the second transition state in the aqueous cleavage of the Si-Si bond of SiH2(OH)-SiH2F (a cluster model of silicon) by OH⁻, 3 further explicit waters, etchant at 1 mol/L, associative path; at this point: Si-Si breaks / ωB97M-V/SMD//B3LYP-D4 / WBI of the Si–Si bond to the leaving group 0.37 / IAO-derived charge of the silicon center 1.25 e / leaving Si atom charge (IAO) 0.31 e
α-Ga2O3, Sb_{Ga}, net charge +2 per defect, number density 1 x 10^20/cm^3, scattering by free charge carriers excluded / HSE06 (partly with r2SCAN force constants) + T-matrix and Boltzmann transport (remark: the same calculation in r2SCAN missed its lab check on dopants that give free carriers; the defect's scattering is probably a little low) / κL (⊥ c, 300 K) 13.3 W/(m·K) / phonon thermal conductivity parallel to the c-axis at T = 300 K 14.7 W/(m·K)
cubic Y2O3 in Ia-3, C on Y's site, on the 24d site with 6 O neighbours at a mean 2.28 Å / HSE06 hybrid DFT / nearest-neighbour C–O distance, charge state +1 1.28 Å / off-center displacement of C (charge state +1) 1.22 Å / nearest-neighbour C–O distance, charge state -1 1.30 Å / off-center displacement of C (charge state -1) 1.77 Å / nearest-neighbour C–O distance, charge state -2 1.39 Å / off-center displacement of C (charge state -2) 1.94 Å
one helium atom on suspended defect-free monolayer 1H-MoS2, TS geometry for crossing the membrane / r2SCAN+rVV10 / max. harmonic vib. freq. of the guest (frozen host) 830 cm^-1 / frozen-sheet ν̃_harm of the 2nd highest guest mode 703 cm^-1 / real wavenumber along the path with the sheet held still 170 cm-1